Simulation summary

When Au1 Pd2 Pt1 (C2/m, No. 12) is calculated with GGA-PBEsol (remark: doubtful: it relaxed to a cell whose proportions differ from the given one's by over 8%), the electronic DOS in a window of about ±0.2 eV centered on the Fermi energy is 1.478 states/eV per atom, the ⟨vF⟩ is 2.969 10⁵ m/s, the modulus of rigidity (Hill average) is 55.32 GPa, the polycrystalline Young's modulus (Hill) is 153.0 GPa, the stiffness matrix element C11 is 317.6 GPa and the stiffness matrix element C12 is 178.4 GPa.